Computed values

According to PBEsol, Ta₄Re₃ (I4/mmm, No. 139) has a DOS within ~0.2 eV of E_F of 0.214 states/eV per atom.

According to r²SCAN, Cs2RbTl3I6 (C2/m) (-3.6% biaxial strain in the (001) plane, other dimensions held) has a calculated lowest direct bandgap of 3.491 eV.

According to MACE-MPA-0 (machine-learned potential), Zr3V2C3N2 (I4/mmm) has a lowest zone-centre optic mode frequency (negative when imaginary) of 100.4 cm^-1.

According to r²SCAN, Al₃CoNi (P3m1, No. 156) (constrained to the Al₃NiPt lattice) has a second-order elastic constant C33 of 211.7 GPa, a second-order elastic constant C44 of 75.20 GPa, a Poisson's ratio (Hill) of 0.193, a polycrystalline P-wave velocity of 6.611 km/s, a transverse sound velocity v_t of the polycrystalline aggregate of 4.078 km/s and a Debye temperature Θ_D from the average sound velocity of 545.7 K.

At the SevenNet-0 (machine-learned potential) level, Pb3ZrTi2O9 (P4/mmm) (at 1.5 GPa) shows a cell volume per atom of 13.3 Å³/atom.

At the PBEsol level, Co₅Ni₂ (C2/m, No. 12) shows a formation energy per atom of 0.00 eV atom⁻¹.

At the r²SCAN level, RaSrSTe (R3m, No. 160) shows a hole eff. mass (directional harmonic avg.) of 0.533 m_0, an arithmetic mean of the Voigt and Reuss shear moduli of 21.77 GPa, a Hill-averaged Young's modulus of 54.67 GPa, a second-order elastic constant C11 of 62.05 GPa and a second-order elastic constant C12 of 21.71 GPa.

According to LDA, Pt₂Cu₃Au₃ (Pm, No. 6) (Pm site ordering, fraction of unlike pairs = 33%) (remark: doubtful: it includes the strain energy of another functional's geometry) has a formation energy per atom of 0.01 eV atom⁻¹.

At the PBEsol level, Li₅HCl₄ (I4/mmm, No. 139) (uniaxial strain ∥ [110]: +2%) shows an E_strain of 0.826 meV atom⁻¹ and a uniaxial stress (tension positive) of 0.971 GPa.

According to PBEsol, NbMoCdC (P3̄m1, No. 164) has a lowest zone-centre optic mode frequency (negative when imaginary) of 58.03 cm^-1.

According to GFN1-xTB (tight binding), B4NP2As (P3m1) (remark: without LO-TO splitting) has a highest Γ-point phonon frequency of 897 cm^-1.

According to LDA, Hf₃Zr₂MnGaSb₂ (Amm2, No. 38) (spin polarization neglected) has a DOS within ~0.4 eV of E_F of 0.974 states/eV per atom.

At the MACE-MPA-0 (machine-learned potential) level, CdCoC4N4Se4 (I-4) (remark: doubtful: it relaxed to a cell whose proportions differ from the given one's by over 8%) shows a bulk modulus of 4 GPa.

At the vdW-DF-cx level, SrAg₂GeS₂Se₂ (P1, No. 1) shows a calculated lowest direct bandgap of 0.248 eV.

At the r2SCAN+D3(BJ) level, SnGe2SSe5 (Cm) (+2.4% biaxial strain in the (001) plane) shows an E_strain of 12.35 meV atom⁻¹ and a mean biaxial stress (tension positive) of 3.410 GPa.

According to r²SCAN, BaLaCuS2Se (Cmcm) (-1.5% biaxial strain in the (100) plane) has a cell volume per atom of 26.1 Å³/atom.